Simulation summary

Crystal  Functional  Remark  Thermodynamic energy threshold E$_{thr}$ at 0 K [eV]
electron-induced heterolytic cleavage RhCl2Br → RhCl2⁺ + Br⁻ in the gas phase  ωB97M-V//ωB97X-D3(BJ)  not checked against measurements; a ground state's spin is unsure  8.53
the gas-phase dissociative ionization e⁻ + MoCl4I → MoCl4⁺ + I + 2 e⁻  CCSD(T)//ωB97X-D3(BJ)  not checked against measurements; some of this molecule's thresholds have a large triples correction  9.44